Calculated properties

monoclinic ZrO2 in P21/c, defect pair of interstitial F and a substitutional Nb impurity at the Zr site (F_i–Nb_Zr), q = 0; r2SCAN meta-GGA (remark: such values missed their lab check); initial-state chemical shift of the oxygen 1s binding energy for one atom 3.5 Å from the centre of the defect, referenced to the perfect lattice 0.34 eV; initial-state chemical shift of the oxygen 1s binding energy for one atom 3.6 Å from the centre of the defect, referenced to the perfect lattice -0.16 eV; initial-state chemical shift of the oxygen 1s binding energy for one atom 3.9 Å from the centre of the defect, referenced to the perfect lattice 0.41 eV; initial-state chemical shift of the oxygen 1s binding energy for one atom 4.4 Å from the centre of the defect, referenced to the perfect lattice -0.35 eV
α-Al2O3, defect pair of a substitutional Zn impurity at the Al site and a substitutional C impurity at the O site (Zn_Al–C_O), charge +2, spin 1/2, about C1 symmetry, nucleus: O with 4 Al at 1.83 to 1.98 Å, 2.53 Å from the atom with the most spin; PBEsol on HSE06 geometries; Fermi contact hyperfine coupling a_iso of ¹⁷O -11.7 MHz; axial component of the ¹⁷O hyperfine tensor, (A∥ − A_iso)/2 -7.00 MHz; ¹⁷O quadrupole coupling constant 2.55 MHz; ∫(ρ↑ − ρ↓) dV over the atom's Voronoi cell 0.042 electrons
bixbyite Y2O3(111) hydroxylated to 3.1 bridging OH groups per nm², band of the O-H stretch of OH bonded to three Y (one mode per cell) at the reacting site after the step O-H* + MoO2Cl2 → O-MoO2Cl* + HCl, 1.9 nm² supercell; r2SCAN+rVV10 (remark: such values missed their lab check in r2SCAN+rVV10; the product may have lower forms); harmonic frequency ω 3819 1/cm; band position with Morse anharmonic correction 3631 1/cm; harmonic frequency ω of the deuterated analog (D for H) 2780 1/cm
amorphous Ga-Zn oxide (Ga:Zn = 1:5), O atom (bonded to 4 Zn at 1.88 to 2.08 Å) (the lower in coupling of 2 such), defect-free, quenched sample 4; HSE06 on r2SCAN geometries (remark: such values missed their lab check; a learned potential made the glass); ¹⁷O quadrupole coupling constant (C_Q) 2.82 MHz
a-InGaO (In:Ga = 1:2), O atom (of a hydroxyl; neighbours Ga at 1.88 Å (which has 5 O), Ga at 1.88 Å (5 O); H at 0.977 Å; 0.98 Å from the defect) at interstitial H (charge -1; as a hydroxyl; nearest metals Ga at 2.4 Å, Ga at 2.4 Å, Ga at 2.5 Å, In at 2.6 Å and Ga at 3.1 Å); LAK ΔSCF on r2SCAN geometries (remark: a learned potential made the glass; metals trap two of the electrons, and in HSE06 such forms are almost never as stable as charge +1; includes a lasting rearrangement of the glass; without the cell's charged background, about 0.2 eV higher per unit of positive charge); O 1s core-level binding energy shift relative to the O average in the defect-free film 0.89 eV
nitrogen dangling bond with two Ga neighbours and one Al neighbour plus an added F atom, near the interface of Si3N4 grown on the polar faces of Al0.25Ga0.75N, depth 1.1 Å in the Al0.25Ga0.75N, N-polar (000-1) face against Si3N4, interface 2; HSE06 hybrid DFT (remark: one site in one model; the site was built around H, so may be tight; a lower structure may be missing; the passivant doesn't stay bonded at the defect; the defect moves or rebonds away from this site; its depth differs with its charge; not checked against measurements); E_b(F) at constant q = -1 (vs. free F atom, E_b > 0 means bound) 2.88 eV; binding energy relative to an isolated F atom with the Fermi level at midgap of Al0.25Ga0.75N (positive = bound) 2.88 eV; E_bind(F) (isolated-atom reference, exothermic positive, E_F = E_CBM of Al0.25Ga0.75N) 4.44 eV
amorphous Si2N2O surface with 1.7 NH2/nm², 3.4 OH/nm² and 3.4 NH/nm², etch step (*NH)2(*O)Si(OH) + HF(g) + HF(g) → (*NH)2SiF(OH) + *OH + HF(g) (HF breaking the Si-O back bond, with a second HF as the proton's relay), cleavage of the 1.66 Å bond of the Si initially coordinated by O at 1.62 and 1.66 Å and N at 1.70 and 1.73 Å, cell area 1.18 nm²; transition-state theory on HSE06-D3(BJ)//r2SCAN+rVV10 (remark: r2SCAN+rVV10 missed its lab check on barriers; a higher saddle may lie on the way; a lower path may exist; its edge-sharing tetrahedra may be unusually reactive; one patch of a glass that a learned potential made; one site of one small amorphous model; the surface is metastable, as it has a lower form); base-10 logarithm of the first-order rate constant in s⁻¹ for reaction of the adsorbed reactant at 25 °C -35.7; base-10 logarithm of the first-order rate constant in s⁻¹ for reaction of the adsorbed reactant at 250 °C -15.0; base-10 logarithm of the first-order rate constant in s⁻¹ for reaction of the adsorbed reactant at 600 °C -3.9
bare wz-ZnO(10-10), ligand transfer O* + POCl3 → O-POCl2* + Cl*, which hands Cl to a top Zn atom (originally bonded to 3 O), surface unit cell of 1.34 nm²; r2SCAN+rVV10; r(Cl-Zn) at the TS, bond formed 3.20 angstrom; r(P-O) at the TS, bond formed 2.31 angstrom; P-Cl separation at the saddle point (bond broken in the reaction) 2.03 angstrom; lower bound on the magnitude of the transition-state imaginary frequency 120 1/cm
gaseous Mg(NH2)(OtBu), name: amido(tert-butoxo)magnesium; binary-encounter-Bethe (BEB) theory on Hartree-Fock orbitals with an ωB97M-V threshold (remark: this method missed its lab check); peak electron-impact total ionization cross section (TICS) 17.4 Å²
NbN in P-6m2, In diffusion by exchange with a vacancy, on the Nb sublattice, in a pair with one Nb vacancy; r2SCAN meta-GGA; net atomic charge of In from Bader analysis, lowest-energy state 1.35 e; local magnetic moment on In in the most stable configuration 0 μ_B; relaxation volume Ω_rel of the lowest-energy state -0.9 Å^3; nearest indium-nitrogen separation in the lowest-energy state 2.28 angstrom; nearest indium-niobium separation in the lowest-energy state 2.85 angstrom
GaAs, interstitial Ti (Ti_i), charge +1, spin 3/2, about Td symmetry, nucleus: Ga with 4 As at 2.45 to 2.46 Å, 4.71 Å from the atom with the most spin, mean of 12 alike; r2SCAN on HSE06 geometries; ∫(ρ↑ − ρ↓) dV over the atom's Voronoi cell 0.008 electrons
amorphous indium gallium zinc oxide with an atomic ratio of In:Ga:Zn = 4:1:1, Ga atom (bonded to 5 O; 3.15 Å from the defect) at an O vacancy with one H 2.9 Å away (charge -1; as H on metal; the missing O was bonded to 3 In and 1 Zn; the metals nearest to the vacant site are In at 1.9 Å, In at 2.1 Å, Zn at 2.2 Å, In at 2.2 Å and In at 3.6 Å); LAK on r2SCAN geometries (remark: such values missed their lab check; a learned potential made the glass; it may ionize in a larger cell; metals trap two of the electrons, and in HSE06 such forms are almost never as stable as charge +1); ⁷¹Ga quadrupole coupling constant (C_Q) -18.1 MHz
cubic diamond (C), defect pair of O at a substitutional site and Be at a substitutional site (O_C–Be_C), charge -1, spin 1/2, about Cs symmetry, nucleus: C with 4 C at 1.54 to 1.55 Å, 2.52 Å from the atom with the most spin, mean of 2 alike; r2SCAN on HSE06 geometries (remark: in a test radical the isotropic part was over 25% off the all-electron value); ¹³C Fermi contact term a 13.0 MHz; dipolar part of the ¹³C hyperfine interaction, (A∥ − A_iso)/2 1.43 MHz
anatase TiO2(101) without adsorbates, reaction Ti* + CF3COOH(g) → Ti(CF3COO)* + H* (on O) at a top Ti atom (originally bonded to 5 O), surface unit cell of 1.55 nm²; ωB97M-V//r2SCAN+rVV10 (remark: not checked against measurements); ΔE of ligand uptake -1.50 eV
SiIOH* dissociation to OH* + SiI* on Si-terminated MoSi2(112) (tetragonal phase); harmonic transition-state theory on optB88-vdW//rev-vdW-DF2 (remark: the same calculation in rev-vdW-DF2 missed its lab check on barriers; the surface itself rearranges); log10 of the site-normalized backward rate constant in s⁻¹ at unit coverages, 300 °C 7.3
the aqueous cleavage of the Ge-Ge bond of GeH2(GeH3)-GeH3 (a cluster model of germanium) by F⁻, 6 further explicit waters, etchant at 1 mol/L, direct path with no adduct; ωB97M-V/C-PCM//B3LYP-D4 (remark: this method missed its lab check; ωB97M-V's barriers for Ge and SiGe are far above those from measured etch rates); Gibbs energy of activation at 25 °C taken as the largest increase from the reactants or any preceding minimum 143.7 kJ/mol; log10(k_Eyring/s⁻¹) per bond at 25 °C with 1 mol/L etchant -12.4
Ni(111) with one atom added on the surface, reaction Ni* + 2 HCl(g) + PMe3(g) → NiCl2(PMe3)(g) + H2(g) at the added Ni atom (originally bonded to 3 Ni), surface unit cell of 1.30 nm²; r2SCAN+rVV10 (remark: not checked against measurements; a structure isn't fully relaxed; another spin state is close in energy); energy change of the overall reaction per etched atom -1.94 eV
ferroelectric orthorhombic HfO2, defect pair of a substitutional Ti impurity at the Hf site and a substitutional Al impurity at the Hf site (Ti_Hf–Al_Hf), most stable geometry for each charge state; DD-r2SCAN (remark: the pair may not be bound; the supercell may bias an open shell's anisotropy; not checked against measurements); lowest eigenvalue of the elastic dipole tensor in charge state -2, with the Fermi level at the VBM (positive for lattice expansion) -7.3 eV; intermediate principal component of the defect elastic dipole in charge state -2, Fermi energy at the valence-band maximum, positive for a defect that expands the host -1.4 eV; P_1 in the -2 charge state for E_F = E_v (elastic dipole principal values ordered P_1 ≥ P_2 ≥ P_3, positive for dilatation of the crystal) 6.7 eV
homogeneous gas-phase protolytic reaction between SiClI3 and HI producing SiI4 and HCl; r2SCAN-D4//ωB97X-D3(BJ) (remark: the same calculation in ωB97M-V missed its lab check on activation energies); ΔH‡(298 K) relative to separated reactants on the singlet surface 159.4 kJ/mol
Ti(CH2)(CH3) adsorbed on Si/Ti-terminated Ti5Si3(0001); r2SCAN+rVV10//rev-vdW-DF2 (remark: the same calculation in rev-vdW-DF2 missed its lab check; run without spin, with rev-vdW-DF2's change with spin added; the program warned about an electronic state; some starts fell apart, so it may be short-lived); formation energy E_f with respect to solid titanium and gaseous CH4 and H2 0.04 eV
zero-bias MIM junction of FE Hf0.5Zr0.5O2(001) (Pca2_1) with Rh(111) on both sides, ferroelectric: ordered alloy, 8 cation layers, single domain, electrodes: FCC Rh strained to the ferroelectric, interfaces: abrupt, polarization reference: cubic fluorite; TASK on r2SCAN+rVV10 geometries (remark: not checked against measurements; the electrode is strained by up to 5.4%); normal component of the electric field within the film (negative if directed against the polarisation) 3.5 MV/cm
amorphous In-Ga-Zn oxide (In:Ga:Zn = 3:2:1), O atom (bonded to 2 In and 1 Zn; 2.95 Å from the defect) at an O vacancy holding one H (charge -1; as H on metal; the missing O was bonded to 3 In; nearest metals In at 1.9 Å, In at 2.0 Å, In at 2.4 Å, In at 3.0 Å and Ga at 3.5 Å); r2SCAN meta-GGA (remark: not checked against measurements; a learned potential made the glass; metals trap two of the electrons, and in HSE06 such forms are almost never as stable as charge +1; without the cell's charged background, about 0.2 eV higher per unit of positive charge; with the core hole its sign may differ); O 1s binding energy shift in the initial-state approximation, relative to the O mean in the pristine film -0.08 eV; O 1s binding energy shift in the initial-state approximation, relative to the same atom without the defect 0.14 eV
Ta–O bond cleavage in TaO(OH)2-OTaO(OH)2 (a cluster model of Ta2O5) by H3PO4 in aqueous solution, plus 2 explicit H2O, etchant conc. 1 M, route beginning with attachment of the incoming group to the metal; ωB97M-V/C-PCM//B3LYP-D4 (remark: this method missed its lab check; includes the metal's uptake of water; the metal may hold too few waters; forms with a further bridge, which can be much lower, were left out); Gibbs energy ΔG of the post-reactive complex relative to the reactants at infinite separation (25 °C) -88.8 kJ/mol
near-interface C_Si defect in Al2O3/4H-SiC(0001), depth 3.4 Å in 4H-SiC from interface 1, Si-face (0001) 4H-SiC/Al2O3, 4-fold C-coordinated site; TASK (remark: one site in one model; the same calculation in HSE06 missed its lab check); defect effective U parameter centered on charge state 0 3.90 eV; defect effective U parameter centered on charge state -1 -0.49 eV
amorphous indium gallium zinc oxide with an atomic ratio of In:Ga:Zn = 1:3:2, O atom (bonded to 1 In, 1 Ga and 2 Zn at 1.83 to 2.22 Å), melt-quench model no. 6, without defects; HSE06 on r2SCAN geometries (remark: such values missed their lab check; a learned potential made the glass); ¹⁷O quadrupole coupling constant (C_Q) -4.42 MHz
chlorine-passivated (2×1) reconstruction of the germanium (001) surface, outside the reaction site, reaction SiH3Cl(g) → SiH2Cl* + H* (dissociative adsorption) at the two atoms of one dimer (bare Ge and bare Ge), surface cell area 2.56 nm²; HSE06-D3(BJ)//r2SCAN+rVV10 (remark: not checked against measurements); binding energy before reaction (negative if bound) -0.71 eV; product energy referenced to the separated reactants -1.89 eV
WS2 in the monolayer limit, one impact of a neutral 25 eV Ar atom, impinging along the normal, 0.1 Å off the middle of the widest gap between top atoms, lateral distances 1.73 Å and 1.87 Å to two S atoms at the top, 0 K slab; r2SCAN molecular dynamics (remark: one trajectory, not a mean); kinetic energy of the remaining atoms at the end of the simulation (343 fs) 4.49 eV; final ΔE_pot (t = 343 fs) 7.85 eV; total energy absorbed by the damping that represents the bulk at the final time of 343 fs 1.14 eV
SiC in F-43m, Ge substituting for Si at the C core of the Lomer edge dislocation, Burgers vector 1/2⟨110⟩, line along ⟨110⟩, glide plane (001), core structure: 5/7 ring, one defect per 12.3 Å of line; r2SCAN meta-GGA (remark: the crystal between the cell's cores is strongly sheared); shortest bond length of Ge at the dislocation core in the 0 charge state 2.01 angstrom; q_Löwdin(Ge) at the dislocation core, defect charge q = 0 0.81 e; distance of the lowest-energy site from the dislocation core centre, charge state 0 3.1 angstrom; ΔV/V (Voronoi) of its most favorable site in the clean core (q = 0) 19.8 %
reaction Zr(CH3O)* + H* → Zr* + CH3OH* on Si-terminated ZrSi2(021) (axes c < a < b); harmonic transition-state theory on rev-vdW-DF2 (remark: this method missed its lab check on barriers; the path's real top is probably higher; only an estimate, as no saddle converged); log10 of the forward rate coefficient in s⁻¹ per surface site at 200 °C, for unit coverages of the reactants -12.0; log10 of the forward rate coefficient in s⁻¹ per surface site at 300 °C, for unit coverages of the reactants -7.5; log10 of the forward rate coefficient in s⁻¹ per surface site at 400 °C, for unit coverages of the reactants -4.3; log10 of the site-normalized backward rate constant in s⁻¹ at unit coverages, 300 °C 11.0
2D Pb2SeTe (SnS prototype), top Pb+Se, bottom Pb+Te, second-lowest form kept from a search in a 2×2 cell, on the polar form's lattice, space group Cmm2; r2SCAN+rVV10 (remark: not checked against measurements; only roughly relaxed, and may have returned to the polar or another known form); energy relative to the polar phase 6.00 meV per 4-atom cell; magnitude of the electrostatic potential step across it 0.13 V; thickness between the outermost atomic planes 3.05 angstrom
amorphous indium gallium zinc oxide with an atomic ratio of In:Ga:Zn = 2:3:1, O atom (bonded to 1 In and 2 Ga; 3.93 Å from the defect) at an O vacancy holding two H (charge 0; as two H on metals; the missing O was bonded to 1 In and 2 Ga; nearest metals Ga at 2.0 Å, In at 2.1 Å, Ga at 2.5 Å, In at 3.0 Å and Ga at 3.4 Å); LAK on r2SCAN geometries (remark: such values missed their lab check; a learned potential made the glass); ¹⁷O quadrupole coupling constant (C_Q) 4.95 MHz
amorphous phase of TiSi2O6, reaction Ti-O + NH3 → Ti-NH2 + H-O of one molecule with one Ti-O bond, one bond chosen as representative, 1.79 Å long, coordination 5 O at the attacked Ti and 2 Ti at the leaving O, angle at that O 120°; r2SCAN+rVV10 (remark: this method missed its lab check on reaction energies; a learned potential made the glass; other bonds change too; the search is unsure in glasses with a metal; the attacked bond doesn't fully break); ΔG_rxn (25 °C, each gas at 1 bar) 0.95 eV; ΔG_rxn (400 °C, each gas at 1 bar) 1.59 eV; ΔG_rxn (900 °C, each gas at 1 bar) 2.39 eV